Formula & Symmetry & Case & lab value & Theory & Remark & Result \\
\hline
Ti2CO2 & I-4m2 & (100) surface, 9.8 Å film & - & PBE & - & ionization potential 4.3 eV \\
Y$_4$MgZnS$_8$ & F$\bar{4}$3m & phosphorus incorporated on the sulfur sublattice (P$_{\mathrm{S}}$) (next to 1 Zn), 12.5% P doping & - & r2SCAN & - & net spin magnetization integrated over the cell 1 Bohr magnetons; largest atomic spin magnetic moment 0.329 Bohr magnetons \\
silica & Pna2$_1$ & - & SiO2 (alpha, P3121): formation enthalpy -910.94 kJ/mol (298 K) & revPBE & doubtful: it includes the strain energy of another functional's geometry & formation energy per atom -2.5 eV atom⁻¹ \\
tetragonal zirconium oxysulfide & P4/nmm & - & - & r2SCAN & - & formation energy per atom -2.8 eV atom⁻¹ \\
Sn$_3$Si$_7$ & Cm & neutral silicon vacancy defect (Vac$_{\mathrm{Si}}$) (site 1 of 7), supercell of 30 atoms, under tin-rich conditions & - & PET-OMat-S (machine-learned potential) & - & formation enthalpy 1.8 eV \\
Ni2GaSb & Pmn21 & - & - & PBEsol & - & density of states within about 0.2 eV of the Fermi energy 0.318 states/eV per atom \\
CrB-type zirconium monosilicide & - & neutral nitrogen interstitial (N$_{\mathrm{i}}$), 24 atoms per supercell & - & PBE & - & density of states within about 0.4 eV of the Fermi energy 0.384 states/eV per atom \\
LiAlW$_2$O$_8$ & P2 & - & - & PBE & - & lattice parameter along the a axis 4.590 Å; cell length b 5.656 Å; lattice parameter c 4.894 Å; density ρ 6.922 g cm⁻³; mean NN distance 1.873 Å; mean separation ⟨d⟩ between aluminum and its 6 closest neighbors 1.944 Å \\
(11$\bar{2}$0) In$_2$GaAlN$_4$ surface & P3m1 & 8.4 Å thick film & - & r2SCAN+D3(BJ) & doubtful: it includes the strain energy of another functional's geometry & E$_{surf}$ 1.7 J/m^2 \\
moissanite-6H (silicon carbide) & - & neutral carbon vacancy defect (Vac$_{\mathrm{C}}$) (site 2 of 3), supercell of 48 atoms, under carbon-rich conditions & - & PET-OMat-S+D3(BJ) (machine-learned potential) & - & formation enthalpy 3.7 eV \\
(010) nickel monosilicide surface & Pmmn & 11.4 Å thick film & - & MACE-MPA-0 (machine-learned potential) & doubtful & E$_{surf}$ 1.7 J/m^2 \\
HfZrSiGeO$_8$ & I$\bar{4}$m2 & neutral oxygen vacancy defect (Vac$_{\mathrm{O}}$) (next to 1 Si), 36 atoms per supercell & - & PBE & - & calculated largest energy gap near the Fermi level 2.461 eV; calculated HOMO-LUMO gap 2.461 eV \\
MgLiN & Imm2 & neutral hydrogen interstitial (H$_{\mathrm{i}}$), (110)-oriented, in-plane biaxial strain of -2.4%, supercell size 24 atoms & - & PBE & doubtful: the moment doesn't fit the electron count, so bands are partly filled on this k-mesh & net spin magnetization integrated over the cell 0.530 Bohr magnetons; largest atomic spin magnetic moment 0.098 Bohr magnetons \\
BaCu & P6$_3$/mmc & palladium incorporated on the copper sublattice (Pd$_{\mathrm{Cu}}$) (site 2 of 2), 6.25% Pd doping & - & PBE & - & lattice parameter along the a axis 4.496 Å; lattice parameter c 16.52 Å; ⟨d$_{NN}$⟩ (dopant site, 3-fold coordination) 2.658 Å; change in average atomic volume 0.069 % \\
zinc blende hafnium nitride & - & - & - & PBE & - & density of states within about 0.4 eV of the Fermi energy 0.341 states/eV per atom \\
(001) baddeleyite-type titanium dioxide surface & - & 7.4 Å thick film & TiO2 (rutile, P42/mnm): mean surface energy 2.2 J/m² (calorimetry) & MACE-MPA-0 (machine-learned potential) & - & E$_{surf}$ 0.4 J/m^2 \\
CaMgH$_4$ & P2$_1$/m & - & - & PBE0@PBE & - & calculated largest energy gap near the Fermi level 4.104 eV; calculated HOMO-LUMO gap 4.104 eV \\
AgAlSSe & Cc & - & - & LDA & - & cell volume per atom 22 Å^3/atom \\
(11$\bar{2}$0) TlYS$_2$ surface & R$\bar{3}$m & 5.9 Å thick film & - & WC & - & electron affinity χ 3.3 eV \\
Mg$_5$Zn$_3$ & Amm2 & - & - & PBE & - & B$_0$ 45 GPa \\
CrMnTe$_2$ & P$\bar{3}$m1 & - & - & PBEsol & - & lattice parameter along the a axis 4.086 Å; lattice parameter c 5.800 Å; density ρ 7.170 g cm⁻³; mean NN distance 2.761 Å; closest atom–atom distance 2.753 Å \\
Si$_5$GeN$_8$ & Pm & oxygen incorporated on the nitrogen sublattice (O$_{\mathrm{N}}$) (site 5 of 8), 1 out of 16 & - & PBEsol & - & calculated largest energy gap near the Fermi level 3.311 eV; calculated HOMO-LUMO gap 0.000 eV \\
CeZrO$_2$S$_2$ & R3m & - & - & PBE & - & calculated smallest direct gap 0.954 eV \\
(11$\bar{2}$0) YSeH surface & P$\bar{6}$m2 & 3.8 Å thick film & - & HSE06@PBE & - & calculated smallest direct gap 1.987 eV \\
Ge$_2$SiN$_4$ & I$\bar{4}$2d & neutral lithium interstitial (Li$_{\mathrm{i}}$), 28-atom cell, μ$_i$ = μ$_i$(pure element) & - & SCAN & doubtful: it includes the strain energy of another functional's geometry & formation enthalpy 3.2 eV \\
lithium vanadium oxyfluoride & - & (100)-oriented slab, approximately 9 Å thick, indexed in the ordered unit cell, with Mn on the outermost V sites & - & PBEsol & - & density of states within about 0.2 eV of the Fermi energy 0.185 states/eV per atom; spin polarisation near the Fermi level 3.51 %; largest atomic spin magnetic moment 2.679 Bohr magnetons \\
(10$\bar{1}$0) Sc$_2$YN$_3$ surface & P$\bar{3}$m1 & 8.5 Å thick film & - & PBEsol & - & density of states within about 0.2 eV of the Fermi energy 0.359 states/eV per atom \\
(100) Zr$_3$Ga$_2$ surface & P4/mbm & 3.6 Å thick film & - & PBE & - & work function Φ 3.4 eV \\
MoSiC$_2$ & P$\bar{4}$m2 & - & - & PBE & - & formation energy per atom 0.4 eV atom⁻¹ \\
(010) Ge$_2$BiSbTe$_5$ surface & Cm & 12.1 Å thick film & - & PBEsol & - & electron affinity χ 4.1 eV \\
HfZr3O8 & I-42m & - & - & optB88-vdW & doubtful & reciprocal of the direction-averaged inverse hole effective mass 1.538 m_0 \\
Fe$_2$CoNi & Pmmm & - & - & PBEsol & - & lattice parameter along the a axis 2.481 Å; cell length b 3.477 Å; lattice parameter c 4.995 Å \\